We ran WC on Y3O in #167 and found that its N(E) within ~0.4 eV of EF is 1.089 states/eV per atom.
When a Bi-for-Ge substitution (BiGe) (next to 1 Ge, 2 Ir and 1 Rh) in Ca2IrRhGe4 in #38 (1 in 16) is calculated with PBEsol, the N(E) within ~0.4 eV of EF is 0.423 states/eV per atom.